DFT results

crystal	space group	case	functional	remark	workfunction [eV]
WMo<sub>2</sub>Co<sub>2</sub> (100) surface	I4mm, no. 107	10.8 Å thick film	DFT (PBEsol)	-	4.21
Ge<sub>2</sub>PtSe<sub>2</sub>Te<sub>2</sub>	-	bismuth replacing germanium in a sheet, 1 in every 10 substituted	vdW-DF3-opt1	doubtful	5.30
Ca<sub>8</sub>Mg<sub>2</sub>Rh (001) surface	C2/m, no. 12	20.1 Å thick film	hybrid DFT (HSE06)	-	2.86
FeAuSb<sub>4</sub> (010) surface	P2<sub>1</sub>/c, no. 14	12.8 Å thick film	DFT (PBEsol)	-	4.24
Ni2AuCu8	-	(001) film, about 11 Å thick (on the ordered crystal's own axes)	BLYP	-	4.23
MgLa<sub>2</sub>Co<sub>2</sub> (010) surface	Immm, no. 71	5.7 Å thick film	DFT (r2SCAN)	-	3.42
PtSeTe (010) surface	P2<sub>1</sub>/m, no. 11	3.9 Å thick film	DFT (PBEsol)	-	4.29
Mo<sub>2</sub>Pd<sub>3</sub>	-	thin film exposing the (001) face, approx. thickness: 10 Å, orientation: {100} (parent cubic basis), substitution: Ni for outermost Pd	DFT (r2SCAN)	-	4.23
Ta<sub>2</sub>NbVN<sub>4</sub> (11-20) surface	P-6m2, no. 187	5.8 Å thick film	r2SCAN+rVV10	-	4.31
SbTeBr	P3m1	sheet, 3 layers	N12	doubtful	6.11
Zr<sub>3</sub>TaSe<sub>8</sub>	-	two-dimensional (2D) nanosheet	DFT (LDA)	-	5.34
Au<sub>3</sub>Ag<sub>2</sub> (110) surface	P4/m, no. 83	18.0 Å thick film	hybrid DFT (HSE06)	-	4.45
Mn<sub>2</sub>Ni<sub>4</sub>Zn<sub>3</sub> (001) surface	C2/m, no. 12	14.7 Å thick film	AM05	-	3.83
Zr<sub>2</sub>RuZn (110) surface	P4/mmm, no. 123	4.6 Å thick film	r2SCAN+D3(BJ)-ATM	-	3.91
SrCa<sub>4</sub>Au<sub>2</sub>	-	thin film exposing the (001) face, ca. 8 Å thick, in the ordered crystal's own setting, outermost Ca sites occupied by Y	DFT (PBEsol)	-	2.70
NiAu<sub>2</sub>	-	thin film exposing the (001) face, roughly 13 Å in thickness, outermost Au sites occupied by Ag	hybrid DFT (HSE06)	doubtful	4.03
Pd5Au	C2/m	(100) surface, 6.8 Å film	hybrid DFT (HSE06)	-	5.42
PtCuAl<sub>4</sub> (100) surface	C2/m, no. 12	20.2 Å thick film	hybrid DFT (HSE06)	-	4.18
YRh2B2C	I4/mmm	(100) surface, 7.5 Å film	HISS+SOC	-	4.29
MgCo<sub>3</sub>Al<sub>2</sub> (110) surface	P4/mmm, no. 123	6.1 Å thick film	DFT (LDA)	-	4.49
Ca<sub>5</sub>Zn<sub>4</sub>Ga (110) surface	P4/mmm, no. 123	10.2 Å thick film	DFT (r2SCAN)	-	3.07
Nb<sub>4</sub>N<sub>5</sub> (100) surface	I4/m, no. 87	13.7 Å thick film	hybrid DFT (HSE06)	doubtful: the cell may not be fully relaxed	3.00
Ti3B4	Immm	(100) surface, 7.6 Å film	DFT (r2SCAN)	-	3.96
HfTiCu	I4mm	(110) surface, 4.3 Å film	DFT (r2SCAN)	-	4.03
ZrTi5	P-62m	(10-10) surface, 13.3 Å film	DFT (LDA)	-	3.44
Ti<sub>3</sub>Ni<sub>3</sub>Ge<sub>2</sub>Si (10-10) surface	P-62m, no. 189	21.3 Å thick film	DFT (r2SCAN)	-	3.72
TaNi3	P63/mmc	(0001) surface, 8.5 Å film	DFT (r2SCAN)	-	4.95
Ta<sub>2</sub>Nb<sub>4</sub>CN<sub>5</sub> (100) surface	C2/m, no. 12	11.3 Å thick film	hybrid DFT (HSE06)	-	3.64
VCoNi2Si5	Imm2	(010) surface, 7.6 Å film	DFT (LDA)	-	4.98
Zr<sub>4</sub>Mn (101) surface	I4/m, no. 87	8.9 Å thick film	hybrid DFT (HSE06)	-	3.01
FeRhPdZn (110) surface	F-43m, no. 216	4.2 Å thick film	r2SCAN+rVV10	-	4.69
CaZn<sub>2</sub>AlSi (100) surface	I-4m2, no. 119	4.0 Å thick film	r2SCAN+rVV10	-	4.40